Calculated properties

compound	symmetry	system	theory	remark	formation energy [eV per atom]	measured
monoclinic ordered SnS0.5Se1.5	P21/m	-	r2SCAN+D3(BJ)	-	-0.5	-
triclinic Ga2Al4P2SbAs3	P1	-	DFT (r2SCAN)	-	-0.5	-
orthorhombic CoPdAs	Pnma	-	PET-OMat-S (machine-learned potential)	-	-0.3	-
tetragonal Pb2Sn2Se3S	I4/mmm	-	rev-vdW-DF2	doubtful: it includes the strain energy of another functional's geometry	-0.5	-
orthorhombic TaNbMoP3	Amm2	-	DFT (PBE)	doubtful: it includes the strain energy of another functional's geometry	-0.9	-
monoclinic ordered Cd0.5Zn0.5Se	Cm	-	DFT (PBEsol)	-	-0.6	-
PdTa2S3Se3	Cm	sheet, 1 layer	DFT (r2SCAN)	doubtful: it includes the strain energy of another functional's geometry	-0.9	-
pyrite iron disulfide	Pa-3	-	DFT (LDA)	doubtful: it includes the strain energy of another functional's geometry	-0.9	formation enthalpy -178.2 kJ/mol (pyrite, 298 K)
rhombohedral Li2TaNbO6	R3	-	DFT (r2SCAN)	doubtful: it includes the strain energy of another functional's geometry	-2.9	-
Pb2AlGa3O8	P1	-	SevenNet-l3i5 (machine-learned potential)	-	-1.9	-
Ti2Pt2GeSi	R3m	-	optB86b-vdW	doubtful: it includes the strain energy of another functional's geometry	-0.9	-
orthorhombic ordered Ta0.25Nb0.75N	Pmm2	-	DFT (r2SCAN)	-	-1.3	-
trigonal Al3As2Sb	P3m1	-	PET-OMat-S (machine-learned potential)	-	-0.3	-
cubic TaW3	Fm-3m	-	DFT (PBEsol)	-	-0.1	-
tetragonal Zr4CoAu	I422	-	RPBE	doubtful: it includes the strain energy of another functional's geometry	-0.3	-
trigonal Cd6Se5S	P31m	-	r2SCAN+rVV10+SOC	doubtful: it includes the strain energy of another functional's geometry	-0.7	-
HfTiSe4	C2/m	sheet, 1 layer	PBE+D3(BJ)	-	-1.1	-
tetragonal KNa3Ta2Nb2O12	P-4m2	-	SevenNet-l3i5+D3(BJ) (machine-learned potential)	-	-2.6	-
CaY2TeSe3	Pm	-	revPBE	doubtful: it includes the strain energy of another functional's geometry	-1.8	-
CaGeSi	R3m	-	MACE-MPA-0 (machine-learned potential)	-	-0.4	-
monoclinic InGa3Al2N6	Cm	-	DFT (PBE)	-	-0.6	-
monoclinic Ru3Rh4	C2/m	-	PET-OMAD-S (machine-learned potential)	-	0.0	-
orthorhombic GaAl5As5P	Pmm2	-	PET-OMat-S (machine-learned potential)	-	-0.5	-
monoclinic SiGe2S6	C2	-	PET-OMAD-S+D3(BJ) (machine-learned potential)	-	-0.5	-